Simulation summary

According to HSE06-D3(BJ)//r2SCAN+rVV10, the reaction O-Si(OMe)3* + H2O → O-Si(OH)(OMe)2* + MeOH (co-reactant's ligand exchange; following O-H* + Si(OMe)4 → O-Si(OMe)3* + MeOH; the grafted Si is bonded to one O of the surface) on α-cristobalite SiO2(101) slab with 4.9 single Si–OH groups per square nanometer of surface (1.63 nm² cell) has a calculated gap between the highest occupied and lowest unoccupied levels of the unreacted thin slab (surface states included) of 7.29 eV, a slab HOMO energy vs. vacuum before reaction of -8.21 eV, a lowest unoccupied eigenvalue of the slab prior to the step (E_vac = 0) of -0.92 eV, a calculated energy gap of the reacted thin slab including surface states once any gaseous product has left of 7.28 eV, a highest occupied orbital energy E_HOMO of the reacted slab (vacuum level at zero, any gaseous product desorbed) of -8.40 eV and an E_LUMO of the reacted slab vs. vacuum (any gas-phase product removed) of -1.12 eV.
At the HSE06-D3(BJ)//r2SCAN+rVV10 level, the etch step (*N)2(*NH)SiH + HF(g) + HF(g) → (*N)2SiHF···*NH2 + HF(g) (HF adding across the Si-N back bond (to *NH), with a second HF as the proton's relay) on β-Si3N4(0001) with 6.0 Si-H and 6.0 NH per 100 Å² (1.50 nm² cell) shows a calculated gap between the highest occupied and lowest unoccupied levels of the thin slab before reaction, including surface states of 4.92 eV, a slab HOMO energy vs. vacuum before the reaction step of -5.74 eV, a vacuum-referenced lowest unoccupied eigenvalue of the slab prior to the step of -0.82 eV, a calculated electronic band gap of the thin slab in the transition structure, with surface states included of 4.98 eV, a calculated thin-slab E_gap incl. surface states after reaction and desorption of any volatile product of 4.98 eV and a highest occupied orbital energy ε_HOMO of the slab relative to E_vac (post-step, any volatile product removed) of -6.05 eV.
At the r2SCAN+rVV10 level, the reaction SiH2(NHtBu)2 → SiH2(NHtBu)* + NHtBu* (dissociative adsorption) on bare Si(100), with buckled dimers (p(2×2)) (1.18 nm² cell) (remark: crowded by its periodic images; its k-points omit Γ, so the gap may be too wide) shows a calculated thin-slab band gap with surface states for the activated complex of 0.58 eV.